GGA-PBEsol gives FeCo$_{2}$Ni (space group P4/mmm) (on the lattice of WCo2Ni) a DOS within ~0.2 eV of E$_{F}$ of 0.988 states/eV per atom, an avg. Fermi velocity v$_{F}$ of 3.154 10⁵ m/s, a spin polarization around the Fermi energy of -65.15 %, a Hill shear modulus of 78.31 GPa, an aggregate Young's modulus Y (VRH) of 202.4 GPa and an elastic tensor component C$_{11}$ of 225.8 GPa.

LDA predicts that Sn3Se4Te2 (space group Cm) (at 4.5 GPa) has a DOS within ~0.2 eV of E$_{F}$ of 0.404 states/eV per atom.